Within GFN1-xTB (tight binding), Ge2Si3 in C2/m (remark: doubtful: the gap is so narrow that the bands may be inverted) is found to have a mean electron effective mass of 0.32 m_e.